wet-etch step in which H3PO4 in water breaks the Mo-O bond of the MoO3 cluster model MoO2(OH)-OMoO2OH, with 4 extra explicit water molecules and 1 M etchant, route where the new group first attaches to the metal by PBE0-D3(BJ)/SMD//B3LYP-D4 (remark: this method missed its lab check; includes the metal's uptake of water; the metal may hold too few waters; forms with a further bridge, which can be much lower, were left out) → Gibbs energy change ΔG for forming the prereaction complex from the separated reactants at 25 °C -20.3 kJ/mol, Gibbs free energy of the first transition state (Mo-O bond formation) relative to the separated reactants at 25 °C -10.7 kJ/mol, Gibbs free energy of the first intermediate (bond intact, new non-water ligand on the metal) relative to the separated reactants at 25 °C -18.7 kJ/mol, G(TS2) − G(separated reactants) for H transfer at 25 °C 11.2 kJ/mol, ΔG of the second intermediate vs. separated reactants (bond intact, new ligand other than H2O on the metal, 25 °C) 3.7 kJ/mol, TS3 free energy vs. free reactants (Mo-O bond rupture, 25 °C) 19.2 kJ/mol
Ta–N bond-breaking step in wet etching of surface-oxidized tantalum nitride by aqueous HF with H3O⁺ (TaO(OH)2-NHTaO(OH)2 cluster), microsolvated by 3 additional H2O, c(preassociated etchant) = 1 mol/L, entering ligand first adds to the metal center by ωB97M-V/C-PCM//B3LYP-D4 (remark: this method missed its lab check; includes the metal's uptake of water; the metal may hold too few waters; forms with a further bridge, which can be much lower, were left out) → Gibbs energy change ΔG for forming the prereaction complex from the separated reactants at 25 °C -182.2 kJ/mol, G(TS2) − G(separated reactants) for the Ta–N bond-breaking step at 25 °C -165.1 kJ/mol, relative Gibbs energy of the post-reaction complex (25 °C, separated reactants as zero) -303.6 kJ/mol
Ga-O bond scission in Ga(OH)2(H2O)-OSi(OH)3 (Ga silicate cluster model) by aqueous HF in the presence of H3O⁺, microsolvated by 3 additional H2O, c(preassociated etchant) = 1 mol/L, entering ligand first adds to the metal center by r²SCAN-D4/SMD//B3LYP-D4 (remark: this method missed its lab check; includes the metal's uptake of water; the metal may hold too few waters; forms with a further bridge, which can be much lower, were left out) → Gibbs energy change ΔG for forming the prereaction complex from the separated reactants at 25 °C -50.8 kJ/mol, Gibbs free energy of the first intermediate (bond intact, new non-water ligand on the metal) relative to the separated reactants at 25 °C -71.7 kJ/mol, G(TS2) − G(separated reactants) for H transfer at 25 °C -48.7 kJ/mol, ΔG of the second intermediate vs. separated reactants (bond intact, new ligand other than H2O on the metal, 25 °C) -51.8 kJ/mol, TS3 free energy vs. free reactants (Ga-O bond rupture, 25 °C) -26.5 kJ/mol
hydrolysis of the Ge-H bond of Ge(GeH3)3-H (a cluster model of germanium) by water assisted by NH3 in aqueous solution, extra explicit H2O: 3, etchant: 1 mol/L, pathway: direct, no adduct by PBE0-D3(BJ)/SMD//B3LYP-D4 (remark: this method missed its lab check) → Gibbs energy change ΔG for forming the prereaction complex from the separated reactants at 25 °C 23.5 kJ/mol, ΔG_TS relative to the free reactants at 25 °C (Ge–O formed, Ge–H broken, H transferred) 136.1 kJ/mol, relative Gibbs energy of the post-reaction complex (25 °C, separated reactants as zero) 32.6 kJ/mol
reaction of Si(NH2)F2-NHSiH3 (Si3N4 cluster model) with two HF in water to break the Si–N bond, 1 M pre-complexed etchant, +3 explicit H2O, associative route by PBE0-D3(BJ)/SMD//B3LYP-D4 (remark: this method missed its lab check) → Gibbs energy change ΔG for forming the prereaction complex from the separated reactants at 25 °C 26.6 kJ/mol, Gibbs free energy of the first transition state (Si-F bond formation) relative to the separated reactants at 25 °C 32.8 kJ/mol, ΔG for forming the first intermediate, an adduct, from the separate reactants at 25 °C -34.7 kJ/mol, ΔG(separated reactants → TS2) for Si–F bond formation with transfer of H at 25 °C -10.6 kJ/mol, Gibbs free energy change from the separated reactants to the second intermediate, an adduct, at 25 °C -36.6 kJ/mol, Gibbs energy of the third reaction intermediate (adduct) minus the summed Gibbs energies of the individual reactants at 25 °C -103.9 kJ/mol
the aqueous cleavage of the Si-Si bond of SiF-Si at a corner of a ten-atom cage cut from silicon and capped with H, as on a (111) face (a cluster model of silicon) by HF2⁻ with NH4⁺, 3 further explicit waters, etchant at 1 mol/L, its parts already together, associative path by ωB97M-V/SMD//B3LYP-D4 (remark: this method missed its lab check) → Gibbs energy change ΔG for forming the prereaction complex from the separated reactants at 25 °C 27.9 kJ/mol, Gibbs free energy of the first transition state (Si-F bond formation and H transfer) relative to the separated reactants at 25 °C 57.1 kJ/mol, ΔG for forming the first intermediate, an adduct, from the separate reactants at 25 °C 36.9 kJ/mol, Gibbs energy of the 2nd intermediate with respect to the infinitely separated reactants at 25 °C (bond ruptured, new group attached to the centre) 73.6 kJ/mol, Gibbs free energy of TS3 (2 H transfers) relative to the separated reactants at 25 °C 84.8 kJ/mol, relative Gibbs energy of the post-reaction complex (25 °C, separated reactants as zero) -86.5 kJ/mol
aqueous reaction SiF3-NHSiH3 + HF2⁻ (Si–N scission, SiN_x cluster model), 4 extra explicit H2O, [etchant] = 1 M, associative pathway by PBE0-D3(BJ)/SMD//B3LYP-D4 (remark: this method missed its lab check) → Gibbs energy change ΔG for forming the prereaction complex from the separated reactants at 25 °C 23.3 kJ/mol, ΔG for forming the first intermediate, an adduct, from the separate reactants at 25 °C -18.6 kJ/mol, Gibbs free energy change from the separated reactants to the second intermediate, an adduct, at 25 °C -3.7 kJ/mol, Gibbs energy of the third reaction intermediate (adduct) minus the summed Gibbs energies of the individual reactants at 25 °C -48.1 kJ/mol, Gibbs free energy of TS4 (Si–N cleavage and H transfer) relative to the separated reactants at 25 °C -20.2 kJ/mol, relative Gibbs energy of the post-reaction complex (25 °C, separated reactants as zero) -59.1 kJ/mol
OH⁻ cleavage of Si-O in Si(CH2OH)(OH)2-OSiH3(aq), a cluster model of a low-κ film or a silane monolayer, 3 extra explicit H2O, [etchant] = 1 M, associative pathway by ωB97M-V/SMD//B3LYP-D4 (remark: this method missed its lab check) → Gibbs energy change ΔG for forming the prereaction complex from the separated reactants at 25 °C -17.7 kJ/mol, Gibbs free energy of the first transition state (Si-O bond formation and H transfer) relative to the separated reactants at 25 °C 29.9 kJ/mol, G(adduct intermediate) − G(separated reactants) at 25 °C -2.0 kJ/mol, G(TS2) − G(separated reactants) for the Si–O bond-breaking step at 25 °C 21.0 kJ/mol, relative Gibbs energy of the post-reaction complex (25 °C, separated reactants as zero) -10.5 kJ/mol
aqueous cleavage of the Si-H bond of Si-H on the dimer of a nine-atom cage cut from Si(100) and capped with H (a cluster model of silicon) by HF2⁻ with NH4⁺, 1 M pre-complexed etchant, +3 explicit H2O, associative route by PBE0-D3(BJ)/SMD//B3LYP-D4 (remark: this method missed its lab check) → Gibbs energy change ΔG for forming the prereaction complex from the separated reactants at 25 °C 27.5 kJ/mol, G(adduct intermediate) − G(separated reactants) at 25 °C 65.6 kJ/mol, Gibbs energy change from the separated reactants to transition state 2 (Si–H bond scission accompanied by hydrogen transfer) at 25 °C 112.5 kJ/mol, relative Gibbs energy of the post-reaction complex (25 °C, separated reactants as zero) 5.1 kJ/mol
the aqueous cleavage of the Si-N bond of Si(NHSiH3)F2-NHSiH3 (a cluster model of silicon nitride) by H2PO4⁻, 3 further explicit waters, etchant at 1 mol/L, associative path by ωB97M-V/SMD//B3LYP-D4 (remark: this method missed its lab check) → Gibbs energy change ΔG for forming the prereaction complex from the separated reactants at 25 °C 17.1 kJ/mol, Gibbs free energy of the first transition state (Si-O bond formation) relative to the separated reactants at 25 °C 38.1 kJ/mol, ΔG for forming the first intermediate, an adduct, from the separate reactants at 25 °C 0.5 kJ/mol, ΔG‡ of TS2 (2 H transfers) measured from the separated reactants at 25 °C 25.6 kJ/mol, Gibbs free energy change from the separated reactants to the second intermediate, an adduct, at 25 °C -6.8 kJ/mol, TS3 free energy vs. free reactants (Si-N bond rupture, 25 °C) 2.8 kJ/mol
aqueous cleavage of the Ge-O bond of GeH2(GeH3)-OH (a cluster model of germanium) by acid hydrolysis with H3O⁺, 3 extra explicit H2O, [etchant] = 1 M, associative pathway by ωB97M-V/C-PCM//B3LYP-D4 (remark: this method missed its lab check) → Gibbs energy change ΔG for forming the prereaction complex from the separated reactants at 25 °C 19.4 kJ/mol, G(adduct intermediate) − G(separated reactants) at 25 °C 19.4 kJ/mol, relative Gibbs energy of the post-reaction complex (25 °C, separated reactants as zero) 24.2 kJ/mol
attack of aqueous F⁻, accompanied by NH4⁺, on SiGe (modeled by the GeH(OH)2-SiH3 cluster) with rupture of the Ge–Si bond, 1 M pre-complexed etchant, +3 explicit H2O, associative route by ωB97M-V/C-PCM//B3LYP-D4 (remark: this method missed its lab check) → Gibbs energy change ΔG for forming the prereaction complex from the separated reactants at 25 °C 12.3 kJ/mol, Gibbs free energy of the first transition state (Ge-F bond formation) relative to the separated reactants at 25 °C 35.0 kJ/mol, ΔG for forming the first intermediate, an adduct, from the separate reactants at 25 °C 20.0 kJ/mol, G(TS2) − G(separated reactants) for the Ge–Si bond-breaking step at 25 °C 131.1 kJ/mol, Gibbs energy of the 2nd intermediate with respect to the infinitely separated reactants at 25 °C (bond ruptured, new group attached to the centre) 121.2 kJ/mol, G(TS3, H transfer) − G(isolated reactants) at 25 °C 125.9 kJ/mol